Task: estimate the PBEsol ΔSCF on r²SCAN+rVV10 geometries result for a surface Ru atom (bonded to 9 Ru, and to Cl of the adsorbate; level with the adsorbate-free surface's top heavy atom; one of 3 alike) beside the adsorbed product of the step HfCl4 → HfCl3* + Cl* on Ru(0001) (clean surface) (adsorbed at an areal density of 0.99/nm²) (remark: its lab check passed, but had no case like this; the product may have lower forms).
Answer: core-level Ru 3d5/2 binding energy (from the Fermi level, calibrated to one measured line) 279.78 eV and core-level Ru 3d5/2 binding-energy shift (relative to the substrate's own line) -0.21 eV